DFT results

r²SCAN gives tetragonal La2MnPt3Si4 (P-4m2) a magnetization M of 0.36 Bohr magnetons per atom.

HISS gives the (110) surface of Co3Al2Si (P4/mmm) (3.9 Å film) a magnetization M of 0.75 Bohr magnetons per atom.

PBEsol gives the (100) surface of monoclinic Fe4Pd3Pt2 (C2/m) (film 8.0 angstroms in thickness) a magnetization M of 1.56 Bohr magnetons per atom.

PBEsol predicts that the (100) surface of tetragonal B2CaCo2N (I4/mmm) (film 3.4 angstroms in thickness) has a magnetization M of 0.21 Bohr magnetons per atom.

r²SCAN gives the (010) surface of monoclinic S4VZr (Pc) (film 18.1 angstroms in thickness) a magnetization M of 0.17 Bohr magnetons per atom.

PBEsol predicts that the (010) surface of monoclinic IrTe6V2 (C2/m) (film 7.9 angstroms in thickness) has a magnetization M of 0.29 Bohr magnetons per atom.

PBEsol gives the (001) surface of tetragonal GeMn2 (I4/mmm) (film 12.3 angstroms in thickness) a magnetization M of 1.05 Bohr magnetons per atom.

r²SCAN gives monoclinic CoNi3Pt3 (Cm) a magnetization M of 0.73 Bohr magnetons per atom.